Calculated properties

At the DFT (PBEsol) level, the band of the bend of GeH bonded to three Ge (4 modes per cell) at the reacting site after the step B2H6(g) → BH3* + BH3(g) (at two bonded surface atoms (bare Ge and bare Ge)) on otherwise H-terminated Ge(110) (supercell cross-section 1.4 nm²) (remark: not checked against measurements; the product may have lower forms) shows an absolute IR intensity A per cell (E-field perpendicular to the surface) of 1.4 km/mol.
At the r2SCAN with semicore states level, an O atom (bonded to 3 Ga at 1.81 to 1.91 Å) in amorphous In-Ga oxide (In:Ga = 1:2) (defect-free, quenched sample 7) (remark: such values missed their lab check; a learned potential made the glass) shows a nuclear quadrupole coupling constant C_Q of ¹⁷O of 4.76 MHz.
According to r2SCAN+rVV10, ZrO2 in the tetragonal P42/nmc structure with Nd replacing 6.25% of the cations, charge-balanced by vacancies on 1.56% of the O sites (epitaxial constraint: polar phase (111), biaxial strain +2%, orientation of lowest energy for this phase, 1 SQS, Zr30Nd2O63) (remark: the tetragonal cell is distorted, and is tetragonal only on average) has a cell volume per cation of 34.82 Å^3 and an average in-plane stress (positive = tensile, negative = compressive) of 2.9 GPa.
According to r2SCAN on HSE06 geometries, the germanium-fluorine pair (Ge_{Al}–F_{O}) in sapphire (aluminium oxide) (charge -1, spin 1/2, about C1 symmetry, nucleus: O with 4 Al at 1.87 to 1.99 Å, 2.86 Å from the atom with the most spin) (remark: this charge is never the stable one; in a test radical the isotropic part was over 25% off the all-electron value) has a ¹⁷O Fermi contact term of -44.8 MHz and an A_dip(¹⁷O) (A∥ = A_iso + 2A_dip) of -4.42 MHz.
At the r2SCAN+rVV10 level, scandium substituting for aluminum in zinc blende aluminum antimonide shows a Q_Bader(Sc), q = 0 of 1.59 e.
According to HSE06 ΔSCF on r2SCAN geometries, a Zn atom (neighbours O at 1.91, 1.94, 1.96 and 2.08 Å; nearest metal In at 3.00 Å) in amorphous phase of In-Ga-Zn-O with 4:1:1 cation stoichiometry (defect-free, melt-quenched sample 5) (remark: not checked against measurements; a learned potential made the glass) has a core-electron binding energy shift ΔCEBE of Zn 2p from the Zn mean in the defect-free film of 0.09 eV.
According to PBEsol on HSE06 geometries, Nb on Hf's site next to Sc on Hf's site in monoclinic HfO2 in P21/c (charge -1, spin 1/2, about C1 symmetry, nucleus: Hf with 7 O at 2.02 to 2.26 Å, 3.39 Å from the atom with the most spin) (remark: hardly checked against measurements for such a metal; the isotropic part lacks core polarization) has an A_iso(¹⁷⁷Hf) of 29.5 MHz and a dipolar ¹⁷⁷Hf hyperfine coupling constant T (A∥ = a_iso + 2T) of 0.57 MHz.
At the RPBE level, vacancy-mediated tin diffusion on the zirconium sublattice in rock salt zirconium mononitride (path: the lowest for long-range travel) (remark: a rival form or path lies close; not checked against measurements) shows a lowest principal component of the activation elastic dipole tensor, transition state minus the orientation average of the ground state (positive if the crystal expands) of 8.8 eV, a middle eigenvalue of ΔP = P_saddle − ⟨P_ground state⟩, with ⟨ ⟩ the average over orientations (positive for lattice expansion) of 13.5 eV and a largest eigenvalue of ΔPij = Pij(saddle) − ⟨Pij(ground state)⟩ averaged over orientations (positive for lattice expansion) of 27.0 eV.